DFT results

With HSE06+D3, we obtain for a 2D sheet of NbSe2I2 (C2/m, #12) (2 layers) a CBM depth below vacuum of 3.8 eV.